Calculated properties

We ran DFT (r2SCAN) on Ti2NiGe2 in C2/m and found that its EFG tensor eigenvalue Vzz for Ni is 1.80 ×10²¹ V/m², its nickel electric field gradient (EFG) asymmetry parameter is 0.40, its Ni quadrupolar coupling magnitude is 7.05 MHz and its highest nuclear quadrupole resonance frequency of nickel is 3.61 MHz.
We ran DFT (r2SCAN) on Tb2HfS5 in Pnma (remark: 4f levels left out) and found that its energy above the convex hull is 0.0 meV per atom, its crystallographic density Dx is 6.71 g cm⁻³ and its ΔHf (incl. SOC) is -2.179 eV/atom.
We ran GW (G0W0 from HSE06) on ordered InAs0.875P0.125 in F-43m and found that its theoretical energy gap is 0.64 eV.
When YB2C in P42/mbc is calculated with DFT (r2SCAN), the ε2 at 3 eV excluding the intraband (Drude) term is 5.3 and the ε2 at 5 eV excluding the intraband (Drude) term is 7.2.
We ran r2SCAN+U+rVV10 on CsMnICl6 in C2 and found that its Cs 5p PDOS per atom integrated over occupied states is 6.0, its VBM-referenced center of mass of the occupied Cs 5p partial DOS is -6.50 eV, its Mn 3d PDOS per atom integrated over occupied states is 5.1, its VBM-referenced center of mass of the occupied Mn 3d partial DOS is -3.49 eV, its I 5p PDOS per atom integrated over occupied states is 4.3 and its VBM-referenced center of mass of the occupied I 5p partial DOS is -2.56 eV.
We ran DFT (r2SCAN) on EuCrOsO6 in P-31c and found that its nearest-neighbour bond length d(Os–O) is 1.92 angstrom, its nearest-neighbour bond length d(Cr–O) is 1.94 angstrom and its nearest-neighbour bond length d(Eu–O) is 2.39 angstrom.
When Fe2CoAl2B2 in Cmmm is calculated with DFT (r2SCAN), the (ρλ)_max (worst transport axis) is 32.0 ×10⁻¹⁶ Ω m².
We ran r2SCAN+rVV10 on BaPd2As in I41/amd and found that its nearest-neighbour bond length d(Pd–As) is 2.41 angstrom and its nearest-neighbour bond length d(Ba–Pd) is 3.52 angstrom.